Simulation summary

Q: What does PBEsol give for HfPdAuAl (F-43m, No. 216)?
A: The atomic volume is 16.8 Å³/atom.

Task: estimate the rev-vdW-DF2 result for NaTlBr2Cl2 (Cm, No. 8).
Answer: atomic volume 28.4 Å³/atom